{"formula": "Mn2NiSn", "sg": "F-43m", "xc": "DFT (PBEsol)", "remark": "not the ground state; doubtful: the cells may be in different spin or electronic states, so their differences needn't come from the stated change", "electronic DOS in a window of about ±0.2 eV centered on the Fermi energy [states/eV per atom]": 0.910}
{"formula": "NbPd3", "sg": "No. 194", "xc": "HSE06 hybrid DFT", "electronic DOS in a window of about ±0.2 eV centered on the Fermi energy [states/eV per atom]": 0.420}
{"formula": "TaRuN2", "sg": "No. 51", "xc": "HSE12+SOC", "electronic DOS in a window of about ±0.2 eV centered on the Fermi energy [states/eV per atom]": 0.203}
{"formula": "TiZrIn", "sg": "I4mm", "case": "on the lattice of ScZrIn", "xc": "HISS", "electronic DOS in a window of about ±0.2 eV centered on the Fermi energy [states/eV per atom]": 0.552, "Fermi-surface average of vF [10⁵ m/s]": 4.476}
{"formula": "SbSO", "sg": "I4/mmm", "case": "+2% uniaxial strain along [110], other dimensions held", "xc": "r²SCAN-L", "electronic DOS in a window of about ±0.2 eV centered on the Fermi energy [states/eV per atom]": 0.097}
{"formula": "Zr3VO", "sg": "No. 221", "xc": "DFT-LDA", "electronic DOS in a window of about ±0.2 eV centered on the Fermi energy [states/eV per atom]": 0.921}
{"formula": "Hf2V3Co", "sg": "No. 166", "case": "uniaxial [11-20] strain of +1%", "xc": "HSEsol", "electronic DOS in a window of about ±0.2 eV centered on the Fermi energy [states/eV per atom]": 0.305, "E(ε) − E(0) [meV/atom]": 0.716, "uniaxial stress σ (positive in tension) [GPa]": 1.710}
{"formula": "ZrNbC", "sg": "No. 160", "xc": "DFT (PBEsol)", "electronic DOS in a window of about ±0.2 eV centered on the Fermi energy [states/eV per atom]": 0.670, "Fermi-surface average of vF [10⁵ m/s]": 3.810, "Voigt–Reuss–Hill shear modulus [GPa]": 43.00, "Hill Young's modulus EH [GPa]": 119.0, "elastic constant C11 [GPa]": 303.3, "elastic constant C12 [GPa]": 115.7}
{"formula": "SrZn2", "sg": "P6/mmm", "xc": "r2SCAN meta-GGA", "electronic DOS in a window of about ±0.2 eV centered on the Fermi energy [states/eV per atom]": 0.689, "Fermi-surface average of vF [10⁵ m/s]": 6.161, "free-carrier plasma energy averaged over all directions [eV]": 6.037, "intraband plasma frequency ωp (E ∥ ab) [eV]": 6.285, "c-axis unscreened plasma energy [eV]": 5.508, "bulk resistivity × MFP, directional mean [10⁻¹⁶ Ω m²]": 10.41}
{"formula": "Ge3S2Se2Te2", "sg": "No. 156", "xc": "HSE06 hybrid DFT", "electronic DOS in a window of about ±0.2 eV centered on the Fermi energy [states/eV per atom]": 0.442}
{"formula": "TaMo4", "sg": "No. 87", "case": "(001)-plane biaxial strain: +3.6%, cell clamped out of plane", "xc": "DFT (PBEsol)", "electronic DOS in a window of about ±0.2 eV centered on the Fermi energy [states/eV per atom]": 0.519, "E(ε) − E(0) [meV/atom]": 73.91, "mean biaxial stress (tension positive) [GPa]": 19.16}
{"formula": "SrPt4Ag", "sg": "No. 216", "case": "lattice fixed to that of CaPt4Ag", "xc": "HSE06 hybrid DFT", "electronic DOS in a window of about ±0.2 eV centered on the Fermi energy [states/eV per atom]": 0.422}
{"formula": "CoSnO2", "sg": "No. 194", "xc": "HISS", "electronic DOS in a window of about ±0.2 eV centered on the Fermi energy [states/eV per atom]": 0.084}
{"formula": "V4CuZn", "sg": "No. 123", "xc": "DFT (PBEsol)", "electronic DOS in a window of about ±0.2 eV centered on the Fermi energy [states/eV per atom]": 0.826}
{"formula": "Ti2HfGa5", "sg": "No. 107", "case": "lattice fixed to that of Sc2HfGa5", "xc": "DFT-LDA", "electronic DOS in a window of about ±0.2 eV centered on the Fermi energy [states/eV per atom]": 0.590}
{"formula": "Sr2PtAuN", "sg": "P4/mmm", "xc": "HSE06 hybrid DFT", "electronic DOS in a window of about ±0.2 eV centered on the Fermi energy [states/eV per atom]": 0.347}
{"formula": "HgAl2", "sg": "Fm-3m", "xc": "LDA (VWN)", "electronic DOS in a window of about ±0.2 eV centered on the Fermi energy [states/eV per atom]": 0.271, "Fermi-surface average of vF [10⁵ m/s]": 10.58}
{"formula": "CaScZn4", "sg": "Pmmm", "case": "+1% biaxial strain in the (001) plane", "xc": "vdW-DF2", "electronic DOS in a window of about ±0.2 eV centered on the Fermi energy [states/eV per atom]": 0.701, "E(ε) − E(0) [meV/atom]": 1.162, "mean biaxial stress (tension positive) [GPa]": 0.929}
{"formula": "TaRuRhGa", "sg": "F-43m", "case": "on the lattice of ZrRuRhGa", "xc": "HISS", "electronic DOS in a window of about ±0.2 eV centered on the Fermi energy [states/eV per atom]": 0.781, "Fermi-surface average of vF [10⁵ m/s]": 2.854}
{"formula": "Ag3Ga", "sg": "No. 221", "case": "(111)-plane biaxial strain: +1.6%, cell clamped out of plane", "xc": "r2SCAN meta-GGA", "electronic DOS in a window of about ±0.2 eV centered on the Fermi energy [states/eV per atom]": 0.309, "Fermi-surface average of vF [10⁵ m/s]": 11.74, "E(ε) − E(0) [meV/atom]": 5.748, "mean biaxial stress (tension positive) [GPa]": 3.124}
{"formula": "ZnAu2Al", "sg": "No. 194", "case": "lattice fixed to that of MgAu2Al", "xc": "r²SCAN+SOC", "electronic DOS in a window of about ±0.2 eV centered on the Fermi energy [states/eV per atom]": 0.192}
{"formula": "ScB4N5", "sg": "No. 119", "xc": "MS-PBEl", "electronic DOS in a window of about ±0.2 eV centered on the Fermi energy [states/eV per atom]": 0.147}
{"formula": "Lu3HfPd4", "sg": "No. 8", "xc": "vdW-DF-cx", "electronic DOS in a window of about ±0.2 eV centered on the Fermi energy [states/eV per atom]": 0.565}
{"formula": "HfIrRhIn", "sg": "No. 119", "xc": "DFT-LDA", "electronic DOS in a window of about ±0.2 eV centered on the Fermi energy [states/eV per atom]": 0.244, "Fermi-surface average of vF [10⁵ m/s]": 7.773}
{"formula": "VMoPt4", "sg": "No. 47", "case": "lattice fixed to that of NbMoPt4", "xc": "optB86b-vdW", "electronic DOS in a window of about ±0.2 eV centered on the Fermi energy [states/eV per atom]": 0.712}
{"formula": "VFe2Rh", "sg": "No. 139", "xc": "vdW-DF-cx+SOC", "remark": "doubtful", "electronic DOS in a window of about ±0.2 eV centered on the Fermi energy [states/eV per atom]": 1.213, "maximum site-projected spin moment [μ_B]": 1.199, "largest orbital moment magnitude on any atom [μ_B]": 0.038}
{"formula": "Lu3LiAl2", "sg": "P4/mmm", "xc": "r2SCAN meta-GGA", "electronic DOS in a window of about ±0.2 eV centered on the Fermi energy [states/eV per atom]": 0.468}
{"formula": "Rb2AgBr3Cl", "sg": "No. 38", "xc": "r2SCAN meta-GGA", "electronic DOS in a window of about ±0.2 eV centered on the Fermi energy [states/eV per atom]": 0.497}
{"formula": "Ca3Li2Al", "sg": "No. 123", "xc": "rev-vdW-DF2", "electronic DOS in a window of about ±0.2 eV centered on the Fermi energy [states/eV per atom]": 0.729}
{"formula": "InGa2AlN2As2", "sg": "No. 6", "case": "lattice fixed to that of InGa2AlN2P2", "xc": "MGGAC", "electronic DOS in a window of about ±0.2 eV centered on the Fermi energy [states/eV per atom]": 0.088}
{"formula": "HfSb2", "sg": "I4/mcm", "xc": "LAK", "electronic DOS in a window of about ±0.2 eV centered on the Fermi energy [states/eV per atom]": 0.231}
{"formula": "SrPd2In", "sg": "No. 194", "case": "+1% [11-20] uniaxial strain, lateral dimensions fixed", "xc": "DFT (PBEsol)", "electronic DOS in a window of about ±0.2 eV centered on the Fermi energy [states/eV per atom]": 0.480, "E(ε) − E(0) [meV/atom]": 0.755, "uniaxial stress σ (positive in tension) [GPa]": 1.169}